Calculated properties

| crystal | space group | system | theory | remark | result |
|---|---|---|---|---|---|
| M'-gadolinium tantalate | - | biaxial ε_∥ = +1%, (001) plane | PBEsol | without LO-TO splitting | top zone-centre optical mode 783 cm-1 |
| In5B2Sb3As4 | R3m | - | PBEsol | - | density of states within about 0.4 eV of the Fermi energy 0.127 states/eV per atom |